Computed values

r2SCAN+rVV10 gives HF adsorption on isolated single-layer h-BN without a substrate (intact molecule, surface coverage 0.74 nm^-2) a net Bader charge on the adsorbate of -0.05 e and a vacuum level shift on adsorption of 0.57 eV.
r2SCAN+rVV10 gives AlMe2(OiPr) adsorbed on TiN(111), with a full layer of NH in the places of the next N (intact molecule, surface coverage 1.08 nm^-2) (remark: an idealized termination) a net Bader charge on the adsorbate of 0.04 e and a work function change on adsorption of 1.20 eV.
r2SCAN+rVV10 predicts that hydroxylated α-Al₂O₃(0001) (15.3 bridging OH per nm²) with adsorbed SiH₂I₂ (intact molecule, surface coverage 0.73 nm^-2) has a net Bader charge on the adsorbate of 0.08 e and a vacuum level shift on adsorption of 1.47 eV.
rev-vdW-DF2 gives CH₃CH₂C adspecies on the Al termination of Al₃Ti(110) a net Bader charge on the adsorbate of -1.75 e, a work function change on adsorption (one adsorbate per 1.4 nm²) of -0.11 eV and a highest harmonic wavenumber of the adsorbate of 2994 cm-1.